Computed values

When Ga2AlN2Sb (space group P3m1) is calculated with GGA-PBEsol (remark: doubtful: the cell is unstable against strain in DFT), the elastic constant C11 is 197.9 GPa, the elastic constant C12 is 94.38 GPa, the elastic constant C13 is 16.79 GPa, the elastic constant C33 is 53.84 GPa and the elastic constant C44 is -29.56 GPa.

When Ga3AlSb2PN (space group Pm) is calculated with BLYP, the DOS near E_F (about ±0.4 eV) is 0.110 states/eV per atom.

We ran r²SCAN on Sn3SiGe4 (space group Pmm2) (under an applied pressure of 1.5 GPa) and found that its volume is 26 Å3/atom.

We ran GGA-PBEsol on In3Al4Sb7 (space group R3m) and found that its lowest Γ-point phonon frequency excluding acoustic modes (imaginary reported as negative) is 22.95 cm-1.

We ran r²SCAN on ZnYGaSe2STe (space group P1) (remark: doubtful: it relaxed to a cell whose proportions differ from the given one's by over 8%) and found that its lowest Γ-point phonon frequency excluding acoustic modes (imaginary reported as negative) is 50.87 cm-1, its mean high-frequency relative permittivity is 6.343 and its polarization-averaged long-wavelength refractive index is 2.518.

When CaNi3Al2 (space group P6/mmm) (under an applied pressure of 2 GPa) is calculated with LDA, the volume is 14 Å3/atom.

We ran HSE on BeZnGe2As4 (space group I-4) (ε_[110] = -0.5%, uniaxial) (remark: without LO-TO splitting) and found that its maximum zone-center phonon frequency (no LO-TO splitting) is 519 cm-1.

When Ca2CuB (space group R3m) is calculated with HSE (remark: doubtful: it includes the strain energy of another functional's geometry), the formation energy per atom is 0.1 eV/atom.

We ran r²SCAN on NbNi8 (space group I4/mmm) and found that its lowest Γ-point phonon frequency excluding acoustic modes (imaginary reported as negative) is 164.6 cm-1.

We ran SCAN on Zr2RuRh (space group Fm-3m) and found that its volume is 17 Å3/atom.

We ran LDA on TiMo3CN3 (space group Pm-3m) and found that its volume is 10 Å3/atom.

When CsRb2ReO4 (space group I-4) ((001) plane strained biaxially by +2.4%, remaining dimensions unchanged) is calculated with GGA-PBEsol, the elastic strain energy is 6.429 meV per atom and the average in-plane stress (σ_xx + σ_yy)/2 (tensile > 0) is 1.834 GPa.

We ran r²SCAN on B4PAsSb2 (space group R3m) (ε_[11-20] = -1%, uniaxial) (remark: without LO-TO splitting) and found that its maximum zone-center phonon frequency (no LO-TO splitting) is 762 cm-1.

We ran HSE on TiVAlN (space group P-6m2) and found that its DOS near E_F (about ±0.2 eV) is 0.488 states/eV per atom.

We ran MACE-MPA-0 (machine-learned potential) on Y2MnFe3Al4C2 (space group Fmmm) and found that its lowest Γ-point phonon frequency excluding acoustic modes (imaginary reported as negative) is 69.56 cm-1.

When Ir2InPb (space group P4/mmm) (using the Ir2InGa cell parameters) is calculated with r²SCAN, the average nearest-neighbor distance ⟨d_NN⟩ is 2.702 Å and the average Pb-site bond length (8 nearest neighbors) is 2.760 Å.

We ran WC on C5Si3 (space group Amm2) (remark: doubtful: it includes the strain energy of another functional's geometry) and found that its formation energy per atom is 0.8 eV/atom.

When YV2Ga2 (space group I4/mmm) (under an applied pressure of 20 GPa) is calculated with AM05, the volume is 15 Å3/atom.

We ran r²SCAN on Na2CaSnSTe3 (space group Cm) (+2% (100) biaxial strain) and found that its b is 9.747 Å, its unit-cell parameter c is 8.180 Å, its ρ_calc is 3.382 g/cm^3, its average nearest-neighbor distance ⟨d_NN⟩ is 2.678 Å, its shortest S–neighbor distance in the first coordination shell is 2.442 Å and its longest S–X distance (X = first-shell neighbor) is 2.766 Å.

We ran r²SCAN on Y2In2Se (space group R-3m) and found that its volume is 26 Å3/atom.

We ran TASK on CsLiCd3O4 (space group Cm) and found that its effective mass of electrons is 0.32 m0.

When Sr3Ca3SiS8 (space group R-3m) is calculated with SevenNet-0 (machine-learned potential), the volume is 26 Å3/atom.

We ran GGA-PBEsol on Nb2CSi (space group Pmn21) and found that its electron-phonon resistivity at 300 K is 36 uOhm cm.

When HfSnPtSe3S3 (space group P1) is calculated with r²SCAN (remark: doubtful: it includes the strain energy of another functional's geometry), the formation energy per atom is -0.8 eV/atom.

We ran r²SCAN on KMgTlF4 (space group I4mm) and found that its volume is 16 Å3/atom.

We ran HSE on SrGe2Te3 (space group P-3m1) (using the SrSn2Te3 cell parameters) and found that its theoretical bandgap energy is 1.5 eV.

We ran LDA on Au3Sn2Pb (space group R32) and found that its DOS near E_F (about ±0.4 eV) is 0.350 states/eV per atom.

We ran HSE on Mg2SnSiN4 (space group I-42m) (under an applied pressure of 10 GPa) and found that its theoretical bandgap energy is 3.1 eV.

When TiRuAl5 (space group P4/mmm) is calculated with HSE (remark: without LO-TO splitting), the maximum zone-center phonon frequency (no LO-TO splitting) is 381 cm-1.

We ran LDA on MgCdHgTe3 (space group Cm) and found that its theoretical direct band gap is 0.639 eV.

We ran LDA on Ni4MnCu3 (space group Fmm2) (remark: doubtful: it includes the strain energy of another functional's geometry) and found that its formation energy per atom is 0.1 eV/atom.

When Cs2Li2Cd2Se3S (space group C2) is calculated with HSE, the theoretical direct band gap is 2.754 eV.